Computed values

crystal, case, theory, remark, "As 3d5/2 binding energy (referenced to the vacuum level of the adsorbate-free surface, calibrated to one measured line) [eV]"
clean In₀.₅Ga₀.₅As(110), "As atom (bonded to 3 H, and to Ga of the surface) of intact adsorbed AsH3, coverage 0.69 per nm²", PBEsol ΔSCF on r²SCAN+rVV10 geometries, "its lab check passed, but had no case like this; the alloy is an ordered stand-in; its calibration, in a metal, may not carry over", 47.82
bare GaAs(110), "surface As atom (bonded to 3 Ga, and to Ti of the adsorbate; 0.4 Å below the adsorbate-free surface's top heavy atom) beside intact adsorbed TiCl4, coverage 0.74 per nm²", HSE06 ΔSCF on r²SCAN+rVV10 geometries, "its lab check passed, but had no case like this; its calibration, in a metal, may not carry over", 45.94
bare AlN(10-10), "As atom (in AsH2; bonded to 2 H, and to 2 Al of the surface) of reacted AsH3 (split into AsH2 (on Al) and H (on N)), coverage 1.08 per nm²", PBEsol ΔSCF on r²SCAN+rVV10 geometries, "its lab check passed, but had no case like this; its calibration, in a metal, may not carry over; other products may be lower", 46.59